| crystal | space group | functional | remark | result |
|---|---|---|---|---|
| CoCuAl3 | I4mm | PET-OMat-S (machine-learned potential) | doubtful: it relaxed to a cell whose proportions differ from the given one's by over 8%; without LO-TO splitting | highest Γ-point phonon frequency 402 cm-1 |
| NbHf2TiO8 | Cm | r2SCAN | - | formation energy from the elements -3.46 eV/atom |